Calculated properties

wurtzite aluminum nitride in P6₃mc, #186, Zn substitutional on Al paired with a Si substitutional on Al, charge +1, spin 1/2, about C1 symmetry, nucleus: N with 3 Al at 1.85 to 1.89 Å and 1 Zn at 1.95 Å, 3.28 Å from the atom with the most spin
functional: HSE06
isotropic ¹⁴N hyperfine coupling a: 2.94 MHz
axial ¹⁴N hyperfine coupling b (A∥ = a + 2b): 3.76 MHz
quadrupole coupling eQVzz/h of ¹⁴N: 1.15 MHz
field-gradient asymmetry η: 0.39
net spin on the atom (in its Voronoi cell): 0.070 electrons
net s spin on the atom (in its PAW sphere): 0.002 electrons